First-principles data

Pt3ZrTeSe7 [P3m1], at 1 GPa by HSE06+D3(BJ) → density of states within about 0.4 eV of the Fermi level 0.171 states/eV per atom
Sn<sub>6</sub>Ge<sub>5</sub>Si [P3m1] by DFT-PBEsol → density of states within about 0.4 eV of the Fermi level 0.194 states/eV per atom